Computed values

- Mo at the Σ5 (210)[001] symmetric tilt grain boundary in fcc Rh, solute coverage of 1.24 nm⁻²: RPBE (remark: the same calculation in r2SCAN missed its lab check) segregation energy from its most stable site in bulk Rh (negative if bound) (most stable site) -0.04 eV